First-principles data

At the ωB97M-V//r2SCAN+rVV10 level, the etch step (*O)3Si(OH) + HF(g) + H2O(g) → (*O)3SiF + H2O(g) + H2O(g) (HF replacing OH, with H2O as the proton's relay) on a-SiO2 with 4.1 OH/nm² (at a site where one Si atom starts bonded to O at 1.60, O at 1.63, O at 1.64, O at 1.64 Å, 1.45 nm² cell) (remark: not checked against measurements; one patch of a glass that a learned potential made; one site of one small amorphous model; the surface is metastable, as it has a lower form) shows a coadsorption energy of the two molecules before reaction (negative = bound) of -1.22 eV, an overall reaction energy, separated reactants to separated products of -0.32 eV, an energy of the adsorbed products relative to the separated reactants, before desorption of -1.21 eV and an E_des,total (both gaseous products) of 0.89 eV.